Compound  Space group  Case  Functional  Energy of substitution [eV]
lanthanum diselenide  #14  S incorporated on the Se sublattice (S_Se) (next to 1 Se), 1 out of 16  GGA-PBEsol  -0.07